Simulation summary

Within rev-vdW-DF2, Ni(PF$_{3}$)$_{4}$ adsorbate on Ni-terminated δ-Ni$_{2}$Si(100) (lattice axes b < a < c) (remark: some starts fell apart, so it may be short-lived) is found to have a zero-point energy change on adsorption of 0.01 eV, a net Bader charge on the adsorbate of -0.12 e, a work function change on adsorption (one adsorbate per 1.57 nm²) of -0.19 eV and a highest harmonic wavenumber of the adsorbate of 880 cm-1. Cu(hfac)2 adsorbed on Cu(111) (hfac: hexafluoroacetylacetonate) was studied in rev-vdW-DF2, where its zero-point energy change on adsorption equals -0.06 eV, its net Bader charge on the adsorbate equals -1.01 e, its work function change on adsorption (one adsorbate per 1.41 nm²) equals 0.37 eV and its highest harmonic wavenumber of the adsorbate equals 3152 cm-1. Mo(110) with adsorbed C$_{2}$H$_{2}$ was studied in rev-vdW-DF2, where its zero-point energy change on adsorption equals 0.06 eV, its net Bader charge on the adsorbate equals -1.15 e, its work function change on adsorption (one adsorbate per 1.12 nm²) equals -0.27 eV and its highest harmonic wavenumber of the adsorbate equals 2944 cm-1. cyclic C(CH$_{2}$CH$_{3}$)CH$_{2}$CH$_{2}$CHCHCH adsorbed on the Ru(10$\bar{1}$1) surface was studied in rev-vdW-DF2, where its zero-point energy change on adsorption equals -0.12 eV, its net Bader charge on the adsorbate equals -0.34 e, its work function change on adsorption (one adsorbate per 0.93 nm²) equals -1.23 eV and its highest harmonic wavenumber of the adsorbate equals 3023 cm-1. Al/Ni-terminated NiAl(110) with adsorbed Al(CH$_{2}$CHCH$_{2}$)(CH$_{3}$)$_{2}$ was studied in rev-vdW-DF2, where its zero-point energy change on adsorption equals -0.01 eV, its net Bader charge on the adsorbate equals -0.38 e, its work function change on adsorption (one adsorbate per 0.94 nm²) equals -0.41 eV and its highest harmonic wavenumber of the adsorbate equals 3062 cm-1. CH$_{3}$CH$_{2}$CH$_{3}$ adsorbed on the Al-terminated θ-CuAl$_{2}$(001) surface was studied in rev-vdW-DF2, where its zero-point energy change on adsorption equals 0 eV, its net Bader charge on the adsorbate equals -0.07 e, its work function change on adsorption (one adsorbate per 1.46 nm²) equals -0.11 eV and its highest harmonic wavenumber of the adsorbate equals 2998 cm-1. W(CO)6 adsorbed on W(110) was studied in rev-vdW-DF2, where its zero-point energy change on adsorption equals 0.02 eV, its net Bader charge on the adsorbate equals -0.12 e, its work function change on adsorption (one adsorbate per 1.78 nm²) equals -0.42 eV and its highest harmonic wavenumber of the adsorbate equals 2093 cm-1. AlHCl2 adsorbed on Al/Sc-terminated Al3Sc(111) was studied in rev-vdW-DF2, where its zero-point energy change on adsorption equals 0.03 eV, its net Bader charge on the adsorbate equals -0.64 e, its work function change on adsorption (one adsorbate per 1.16 nm²) equals 0.67 eV and its highest harmonic wavenumber of the adsorbate equals 1501 cm-1. HF adsorbed on the (110) facet of Al$_{3}$Ta with Al as the terminating layer was studied in rev-vdW-DF2, where its zero-point energy change on adsorption equals 0.02 eV, its net Bader charge on the adsorbate equals -0.12 e, its work function change on adsorption (one adsorbate per 1.4 nm²) equals 0.39 eV and its highest harmonic wavenumber of the adsorbate equals 3465 cm-1. Hf/N-terminated HfN(100) with adsorbed CH$_{3}$NH$_{2}$ was studied in rev-vdW-DF2 (remark: the program warned about an electronic state), where its zero-point energy change on adsorption equals 0.07 eV, its net Bader charge on the adsorbate equals -0.04 e, its work function change on adsorption (one adsorbate per 1.03 nm²) equals -0.39 eV and its highest harmonic wavenumber of the adsorbate equals 3354 cm-1. Within rev-vdW-DF2, surface-bound MoF$_{6}$ on (001)-oriented, Mo/N-terminated beta-phase Mo$_{2}$N is found to have a zero-point energy change on adsorption of -0.01 eV, a net Bader charge on the adsorbate of -1.58 e, a work function change on adsorption (one adsorbate per 1.08 nm²) of 1.54 eV and a highest harmonic wavenumber of the adsorbate of 638 cm-1. Ir(C2H4)2Cp adsorbed on Ir(211) was studied in rev-vdW-DF2 (remark: some starts fell apart, so it may be short-lived), where its zero-point energy change on adsorption equals -0.11 eV, its net Bader charge on the adsorbate equals -0.16 e, its work function change on adsorption (one adsorbate per 1.82 nm²) equals -0.85 eV and its highest harmonic wavenumber of the adsorbate equals 3098 cm-1. Within rev-vdW-DF2, HF on the Si/Ti-terminated C54 TiSi$_{2}$(131) surface (a < b < c setting) is found to have a zero-point energy change on adsorption of 0 eV, a net Bader charge on the adsorbate of -0.19 e, a work function change on adsorption (one adsorbate per 1.11 nm²) of 0.11 eV and a highest harmonic wavenumber of the adsorbate of 2088 cm-1. Within rev-vdW-DF2, CH3F adsorbed on Al-terminated RuAl(100) is found to have a zero-point energy change on adsorption of 0.03 eV, a net Bader charge on the adsorbate of -0.11 e, a work function change on adsorption (one adsorbate per 1.07 nm²) of -0.64 eV and a highest harmonic wavenumber of the adsorbate of 3074 cm-1. Within rev-vdW-DF2, Co(0001) with adsorbed BH$_{3}$ is found to have a zero-point energy change on adsorption of 0.04 eV, a net Bader charge on the adsorbate of -0.38 e, a work function change on adsorption (one adsorbate per 0.85 nm²) of -0.16 eV and a highest harmonic wavenumber of the adsorbate of 2010 cm-1. Within rev-vdW-DF2, Co(Me-amd)2 adsorbed on Co/Si-terminated CoSi(100) (Me-amd: N,N'-dimethylacetamidinate) is found to have a zero-point energy change on adsorption of 0.13 eV, a net Bader charge on the adsorbate of -0.97 e, a work function change on adsorption (one adsorbate per 1.56 nm²) of -1.42 eV and a highest harmonic wavenumber of the adsorbate of 3068 cm-1. SiH$_{3}$N(CH$_{3}$)$_{2}$ on tetragonal WSi$_{2}$(112) with Si termination was studied in rev-vdW-DF2, where its zero-point energy change on adsorption equals 0.06 eV, its net Bader charge on the adsorbate equals -0.05 e, its work function change on adsorption (one adsorbate per 1.24 nm²) equals -1.01 eV and its highest harmonic wavenumber of the adsorbate equals 3030 cm-1. adsorbed [Al(N(CH$_{3}$)$_{2}$)2(acac)] on the aluminum/rhodium-terminated (110) surface of RhAl (acac: acetylacetonate) was studied in rev-vdW-DF2, where its zero-point energy change on adsorption equals 0.02 eV, its net Bader charge on the adsorbate equals -1.12 e, its work function change on adsorption (one adsorbate per 1.77 nm²) equals -0.79 eV and its highest harmonic wavenumber of the adsorbate equals 3031 cm-1. CH$_{3}$CH$_{2}$CH$_{3}$ adsorbed on the (110) facet of Mo$_{5}$Si$_{3}$ with Si as the terminating layer was studied in rev-vdW-DF2, where its zero-point energy change on adsorption equals 0.01 eV, its net Bader charge on the adsorbate equals -0.05 e, its work function change on adsorption (one adsorbate per 1.01 nm²) equals -0.08 eV and its highest harmonic wavenumber of the adsorbate equals 2997 cm-1. Within rev-vdW-DF2, cyclo[CH(SiCl3)CHCHCHCH] adsorbed on Co/Si-terminated CoSi2(110) is found to have a zero-point energy change on adsorption of 0.03 eV, a net Bader charge on the adsorbate of -1.20 e, a work function change on adsorption (one adsorbate per 1.21 nm²) of -0.26 eV and a highest harmonic wavenumber of the adsorbate of 3097 cm-1. Ru(EtCp)2 adsorbed on Ru/Si-terminated CsCl-type RuSi(110) was studied in rev-vdW-DF2, where its zero-point energy change on adsorption equals -0.01 eV, its net Bader charge on the adsorbate equals 0.08 e, its work function change on adsorption (one adsorbate per 1.7 nm²) equals -0.85 eV and its highest harmonic wavenumber of the adsorbate equals 3148 cm-1. Within rev-vdW-DF2, cyclo[CH$_{2}$CH$_{2}$CH$_{2}$CHCH](ads) on RhSi(011) (Si-terminated, MnP prototype, b < a < c) is found to have a zero-point energy change on adsorption of 0.03 eV, a net Bader charge on the adsorbate of -1.14 e, a work function change on adsorption (one adsorbate per 1.58 nm²) of -0.23 eV and a highest harmonic wavenumber of the adsorbate of 2982 cm-1. adsorbed atomic I on Si-terminated NbSi$_{2}$(10$\bar{1}$2) was studied in rev-vdW-DF2, where its zero-point energy change on adsorption equals 0.02 eV, its net Bader charge on the adsorbate equals -0.40 e, its work function change on adsorption (one adsorbate per 1.53 nm²) equals -0.15 eV and its highest harmonic wavenumber of the adsorbate equals 121 cm-1. Within rev-vdW-DF2, RhCl(PF3)2 adsorbed on the Rh (111) facet is found to have a zero-point energy change on adsorption of -0.01 eV, a net Bader charge on the adsorbate of -0.29 e, a work function change on adsorption (one adsorbate per 1.57 nm²) of 0.16 eV and a highest harmonic wavenumber of the adsorbate of 838 cm-1. Within rev-vdW-DF2, the Al-terminated γ-TiAl(110) surface with adsorbed Al(N(CH$_{3}$)$_{2}$)Br$_{2}$ is found to have a zero-point energy change on adsorption of 0.02 eV, a net Bader charge on the adsorbate of -1.14 e, a work function change on adsorption (one adsorbate per 1.37 nm²) of 0.19 eV and a highest harmonic wavenumber of the adsorbate of 3006 cm-1. PH$_{3}$ on the silicon-terminated IrSi(011) surface, Miller index referred to axes b < a < c was studied in rev-vdW-DF2, where its zero-point energy change on adsorption equals 0.12 eV, its net Bader charge on the adsorbate equals 0.28 e, its work function change on adsorption (one adsorbate per 1.57 nm²) equals -0.40 eV and its highest harmonic wavenumber of the adsorbate equals 2346 cm-1. Ni(111) with adsorbed NHNH was studied in rev-vdW-DF2, where its zero-point energy change on adsorption equals 0.07 eV, its net Bader charge on the adsorbate equals -0.50 e, its work function change on adsorption (one adsorbate per 0.85 nm²) equals -0.96 eV and its highest harmonic wavenumber of the adsorbate equals 3315 cm-1. C$_{2}$H$_{2}$ on the silicon-terminated PtSi(011) surface, Miller index referred to axes b < a < c was studied in rev-vdW-DF2, where its zero-point energy change on adsorption equals 0.1 eV, its net Bader charge on the adsorbate equals -1.22 e, its work function change on adsorption (one adsorbate per 1.58 nm²) equals -0.32 eV and its highest harmonic wavenumber of the adsorbate equals 3036 cm-1. SiF4 adsorbed on Si-terminated tetragonal MoSi2(112) was studied in rev-vdW-DF2, where its zero-point energy change on adsorption equals 0.02 eV, its net Bader charge on the adsorbate equals -0.05 e, its work function change on adsorption (one adsorbate per 1.24 nm²) equals -0.01 eV and its highest harmonic wavenumber of the adsorbate equals 982 cm-1. cyclo[CH(CH2CH3)CH2CH2CH2CH2] adsorbed on Al/Co-terminated CoAl(110) was studied in rev-vdW-DF2, where its zero-point energy change on adsorption equals -0.07 eV, its net Bader charge on the adsorbate equals -0.07 e, its work function change on adsorption (one adsorbate per 0.91 nm²) equals -0.79 eV and its highest harmonic wavenumber of the adsorbate equals 3006 cm-1. chd adsorbed on Al-terminated Al3Ti(110) (chd: 1,3-cyclohexadiene) was studied in rev-vdW-DF2, where its zero-point energy change on adsorption equals -0.01 eV, its net Bader charge on the adsorbate equals -0.92 e, its work function change on adsorption (one adsorbate per 1.4 nm²) equals -0.21 eV and its highest harmonic wavenumber of the adsorbate equals 3073 cm-1. Within rev-vdW-DF2, CH2CNH adsorbed on Si-terminated TaSi2(10-12) is found to have a zero-point energy change on adsorption of 0.11 eV, a net Bader charge on the adsorbate of -1.57 e, a work function change on adsorption (one adsorbate per 1.53 nm²) of -0.48 eV and a highest harmonic wavenumber of the adsorbate of 3369 cm-1.